First-principles data

We ran PBE0-D3(BJ)/SMD//B3LYP-D4 on wet-chemical scission of the indium silicate model compound In(OH)2(H2O)–OSi(OH)3 at its In–O bond by aqueous H2O2 along a pathway that conserves the O–O bond (3 additional explicit waters, etchant concentration 1 mol/L, via initial coordination of the entering group to the metal) (remark: this method missed its lab check; a structure keeps a stray imaginary mode; includes the metal's uptake of water; the metal may hold too few waters; forms with a further bridge, which can be much lower, were left out) and found that its Gibbs energy of the fourth transition state relative to the separated reactants (In-O breaks, 25 °C) is 8.4 kJ/mol.